[r2SCAN] LaYLu4N6 [No. 5]: formation enthalpy = -1.90 eV per atom
[AM05] ScAgZrSe4 [Imma], neutral Zr vacancy, 28-atom cell, from the pure elements (remark: doubtful: it includes the strain energy of another functional's geometry): defect formation energy = 6.61 eV
[r2SCAN] RaMg2S3 [Immm], Cl substituting for S (6-fold site), 1 in 27: a = 4.197 Å, lattice constant b = 5.253 Å, cell parameter along the c axis = 13.01 Å, average distance from the dopant site to its 2 nearest neighbors = 2.616 Å, lattice volume change on a per-atom basis = -0.098 %
[PBEsol] PtCu4Ga [P-3m1]: volume = 12.5 Å^3/atom